{"formula": "oxygen vacancy in low-density amorphous InGaZnO₄ (5.24 g/cm³)", "case": "model 6 (168 atoms/cell)", "xc": "DD-PBE0", "remark": "a learned potential made the glass; not checked against measurements; corrected for the glass's own relaxation", "long-range migration barrier from the deepest site (charge +2) [eV]": 1.94}
{"formula": "alpha-Al₂O₃", "sg": "R-3c, No. 167", "case": "complex of an O monovacancy and Cl substituting for O, charge 0, spin 1/2, about C1 symmetry, nucleus: Al with 2 O at 1.85 to 1.93 Å and 1 Cl at 2.27 Å, with the most spin", "xc": "HSE06", "remark": "the isotropic part lacks core polarization", "principal ²⁷Al hyperfine value (smallest in size) [MHz]": -22.3, "principal ²⁷Al hyperfine value (middle in size) [MHz]": -31.4, "principal ²⁷Al hyperfine value (largest in size) [MHz]": 102}